{"compound": "W2MoMn3B4", "space_group": "Amm2", "method": "r2SCAN meta-GGA", "maximum local magnetic moment [μ_B]": 2.44, "μ_0M_s [T]": 0.00, "absolute DOS spin polarization at EF [%]": 0.00, "energy gain of the FM state over the most stable alternative spin configuration [meV per magnetic atom]": -5}
{"compound": "In2SnTe", "space_group": "I-42d", "system": "gap: own, wavelength: 365, period: 100, width: 30, height: 150", "method": "r2SCAN+rVV10, with independent particles", "film refractive index at 365 nm": 3.32, "extinction coefficient k of the film at 365 nm": 2.21}
{"compound": "Ta4NiGa", "space_group": "I422", "system": "spin-orbit: if heavy", "method": "the bands' velocities (r2SCAN, with PBEsol's spin-orbit correction)", "r2SCAN plasma energy including any spin-orbit correction [eV]": 3.01}
{"compound": "Hf2N2S", "space_group": "Immm", "method": "r2SCAN meta-GGA", "r2SCAN-BTE κl ∥ a at 300 K [W/m-K]": 20.14, "b-axis lattice thermal conductivity at 300 K from the Boltzmann transport equation with r2SCAN [W/m-K]": 18.24, "c-axis lattice thermal conductivity at 300 K from the Boltzmann transport equation with r2SCAN [W/m-K]": 8.74, "phonon mean free path at 50% cumulative lattice thermal conductivity at 300 K (BTE, r2SCAN) [nm]": 74.1, "isotropic average of the lattice thermal conductivity tensor at 300 K without isotopic disorder (phonon Boltzmann equation, r2SCAN meta-GGA) [W/m-K]": 15.81, "4-phonon to total scattering rate ratio for heat-carrying modes (phonon BTE, r2SCAN, 300 K) [%]": 11.1}
{"compound": "alpha-Ge3N4(2-1-12) surface", "method": "r2SCAN meta-GGA", "specific surface energy [J/m2]": 2.2}
{"compound": "AgAl3As2Te2", "space_group": "P-4m2", "method": "PBEsol, with HSE06's band energies", "remark": "not converged", "momentum scattering time of holes [fs]": 17, "μ(m*_DOS/m0)^(3/2) for holes [cm²/Vs]": 56}
{"compound": "MnFe4Si3", "space_group": "Im-3m", "method": "r2SCAN meta-GGA", "mean atomic volume [Å^3/atom]": 10}
{"compound": "Cu2SiTe3(1 1 0) surface", "space_group": "Cc", "method": "r2SCAN meta-GGA", "remark": "may be polar", "specific surface energy [J/m2]": 0.4}
{"compound": "GaSiO3", "space_group": "P-31m", "method": "r2SCAN meta-GGA", "mean atomic volume [Å^3/atom]": 11}
{"compound": "Ca2AsBr", "space_group": "R-3m", "method": "Boltzmann equation in r2SCAN+rVV10", "off-diagonal share of the lattice thermal conductivity at 300 K from r2SCAN Boltzmann transport [%]": 4.87, "lattice thermal conductivity anisotropy ratio κ_max/κ_min at 300 K (BTE, r2SCAN)": 1.47, "r2SCAN BTE phonon thermal conductivity κph in the direction of poorest heat conduction at 300 K [W/m-K]": 1.58, "mean relative phonon linewidth at 300 K (BTE, r2SCAN) [%]": 2.77, "Tr(κL)/3 at 300 K from DFT (r2SCAN) and the Boltzmann transport equation [W/m-K]": 2.07}
{"compound": "CaAgSi2", "space_group": "Cmcm", "method": "r2SCAN meta-GGA", "bulk elastic modulus [GPa]": 77}
{"compound": "Ba5Bi2O2", "space_group": "Ima2", "method": "HSE06 hybrid DFT", "calculated direct band gap [eV]": 1.56}
{"compound": "KTlO2", "space_group": "P63/mmc", "method": "r2SCAN meta-GGA", "mean atomic volume [Å^3/atom]": 16}
{"compound": "Pr4Te3Se", "space_group": "Pm-3m", "method": "Meep, on r2SCAN", "WGP extinction ratio at 365 nm [dB]": 8.1, "wire-grid transmission for the passed polarisation at 365 nm [%]": 80}
{"compound": "MnZrO3", "space_group": "R3c", "method": "r2SCAN+U", "crystal density [g cm⁻³]": 5.28, "signed distance to the hull of all other phases (positive above) [meV atom⁻¹]": 28}
{"compound": "Y4ZnSe3", "space_group": "I4/mmm", "method": "r2SCAN, from the optical spectrum", "plasma frequency ωp of the free electrons [eV]": 2.45}